{"compound": "Zn2Fe3VO8", "space_group": "C2/m", "method": "r2SCAN+U", "V quadrupolar coupling constant CQ (absolute value) [MHz]": 9.85, "highest ν_NQR(V) [MHz]": 2.10}
{"compound": "BiRb3S3", "space_group": "P213, cubic", "method": "r2SCAN+rVV10", "S quadrupolar coupling constant CQ (absolute value) [MHz]": 23.2, "highest ν_NQR(S) [MHz]": 11.7}